Calculated properties

At the r2SCAN meta-GGA level, a neutral vanadium-site vacancy in V4Al23 (P63/mmc) (2a site (0, 0, 0), V-rich conditions) shows a ΔE_f of 2.12 eV.

At the r²SCAN+rVV10 level, a neutral Ga vacancy in GaAlSb2 (P-4m2) (Ga-rich) shows an E_f (unrelaxed) of 3.07 eV and a change in total magnetization of 0.8 μ_B.

At the r²SCAN with HSE06 band edges level, an O interstitial in calcium tin oxide (R-3) (remark: further charges may be stable) shows a (3+/+) level relative to the valence band maximum of 0.37 eV, a (3+/+) level's depth below the conduction band minimum of 4.42 eV, a (+/0) level relative to the valence band maximum of 1.21 eV, a (+/0) level's depth below the conduction band minimum of 3.59 eV, a (0/-) level relative to the valence band maximum of 3.23 eV and a (0/-) level's depth below the conduction band minimum of 1.56 eV.

At the r²SCAN with HSE06 band edges level, Mo on Ta's site in BaTa2O6 (P-31m) (remark: further charges may be stable) shows an unpaired electron number in the q = +1 state of 0.00, an unpaired electron number in the q = 0 state of 1, an unpaired electron number in the q = -1 state of 0.00 and an unpaired electron number in the q = -2 state of 1.

According to r²SCAN with HSE06 band edges, substitutional Si on the Ga site in RuGa2 (Fddd) (at the allowed chemical potentials that minimize its formation energy) has a formation energy ΔE_f with the Fermi level at the center of the bandgap of 0.49 eV.

At the r²SCAN with HSE06 band edges level, a H-site vacancy in BaHI3O9 (P21/c) (remark: further charges may be stable) shows a zero-phonon line for electron capture in charge state 0 of 3.31 eV, a structural relaxation energy after a defect of charge 0 captures an electron of 1.41 eV, an average vibrational quantum for electron capture by a centre of charge 0 of 49 meV, a lower-bound Huang-Rhys factor for capture of an electron by the defect with charge 0 of 28.5, a classical barrier for electron capture by multiphonon emission at a center of charge 0 of 0.64 eV and a luminescence band maximum for radiative capture of an electron by the defect with charge 0 of 1.90 eV.

According to r²SCAN+rVV10 with HSE06 band edges, substitutional I on the Te site in Al2Te5 (C2/m) (crystallographic site 4i, (x, y, z) = (0.41, 0, 0.12)) (remark: further charges may be stable) has a (+/-) level relative to the valence band maximum of 1.11 eV and a (+/-) level's depth below the conduction band minimum of 0.31 eV.

At the r²SCAN+rVV10 with HSE06 band edges level, C on Bi's site in Al2BiSb (I-42d) shows a (0/-) level relative to the valence band maximum of 0.03 eV and a (0/-) level's depth below the conduction band minimum of 1.24 eV.